## Nb1 Se4 Tl3 in I-43m, temperature: 600, doping: 21
a constant relaxation time in r2SCAN with spin-orbit coupling results
n-type Seebeck coefficient S (CRTA, n = 10²¹ cm⁻³, T = 600 K): -156 uV/K
thermoelectric power for 10²¹ holes/cm³ at 600 K assuming a constant relaxation time: 127 uV/K